PBEsol predicts that the neutral point defect V_Si (site 2 of 3) in tetragonal Al6Au2Ba2Si3 in I4mm (26 atoms per supercell) has a density of states within about 0.4 eV of the Fermi energy of 0.283 states/eV per atom. r2SCAN0 predicts that triclinic Br16Ca3Ge3Na6Se2 in P1 (closely spaced dopants) has a computed largest gap near E_F of 3.831 eV and a computed HOMO-LUMO energy gap ΔE_HL of 3.831 eV. LDA gives the (11-20) surface of CsHSe in R3m (14.0 Å film) a valence band maximum below the vacuum level of 4.22 eV. PBEsol predicts that the (100) surface of MgAuZn2 in I4/mmm (8.1 Å film) has a vacuum work function of 4.10 eV. r2SCAN gives the point defect Bi_Ta in A15 AuTa3 (1 in every 24 substituted) a length of lattice vector a of 5.234 angstrom, a ⟨d_NN⟩ (dopant site, 14-fold coordination) of 3.104 angstrom and a relative change in volume per atom of 1.348 %. HISS gives a two-dimensional (2D) nanosheet of trigonal Br6Li2Re in P-31m (2-layer) (remark: not the ground state) a conduction band minimum below the vacuum level of 4.45 eV. HSE06 predicts that As substituting for Si (3-fold site) in Hf2Ni2Si3 in P21/m (1 in 12) has a density of states within about 0.4 eV of the Fermi energy of 0.281 states/eV per atom. r2SCAN gives the point defect W_Sc (12-fold site) in tetragonal In3PdSc4 in P4/mmm (6.25% W-doped) a density of states within about 0.4 eV of the Fermi energy of 0.742 states/eV per atom. r2SCAN+rVV10 predicts that the point defect W_Mg (6-fold site) in trigonal Mg3Nb6O11 in P-3m1 (1 in every 6 substituted) has a computed HOMO-LUMO energy gap ΔE_HL of 0.000 eV. rVV10 gives the neutral point defect C_N (site 1 of 2) in trigonal ordered Hf2.5Zr0.5C2N in P3m1 (48-atom supercell, elemental reference states) (remark: doubtful: it includes the strain energy of another functional's geometry) a ΔE_f of 1.83 eV. HSE06 predicts that a film, in (111) orientation, of CLa6Sb2 (ca. 12 Å thick, in the ordered crystal's own setting) has a density of states within about 0.2 eV of the Fermi energy of 0.907 states/eV per atom. HSE06 predicts that a two-dimensional (2D) nanosheet of rhombohedral At2Pb in R-3m (2-layer) has a valence band maximum below the vacuum level of 6.20 eV.